elemental rhodium (Rh) (Fm-3m), unsupported (100) film with a thickness of 0.76 nm, made, 4 atomic layers, with 6.9 F atoms/nm² adsorbed in an ordered layer on the top face | RPBE on rescaled r²SCAN geometries (remark: functionals differ widely on its moments) | max. site magnetic moment: 0.00 μB
titanium(III) nitride (TiN) (Fm-3m), isolated [110] wire in vacuum, 0.57 nm in diameter,, 8 atoms per repeat, as Ti4N4 | r²SCAN (remark: magnetic here, unlike the bulk, perhaps spuriously) | max. site magnetic moment: 0.67 μB | algebraically smallest magnetic moment on any atom (largest moment defined as positive): -0.67 μB | net total of the atom-resolved magnetic moments (8-atom cell): 0.00 μB
TaN (P-6m2), free-standing 0.73 nm thick (11-20) film, 5 atomic layers | r²SCAN (remark: magnetic here, unlike the bulk, perhaps spuriously; functionals differ widely on its moments) | max. site magnetic moment: 0.38 μB | algebraically smallest magnetic moment on any atom (largest moment defined as positive): -0.37 μB | net total of the atom-resolved magnetic moments (10-atom cell): 0.01 μB
molybdenum monophosphide (MoP) (P-6m2), isolated [0001] wire in vacuum, 0.96 nm in diameter,, 16 atoms per repeat, as Mo8P8 | RPBE on rescaled r²SCAN geometries (remark: functionals differ widely on its moments) | max. site magnetic moment: 0.66 μB | algebraically smallest magnetic moment on any atom (largest moment defined as positive): -0.59 μB | net total of the atom-resolved magnetic moments (16-atom cell): 0.12 μB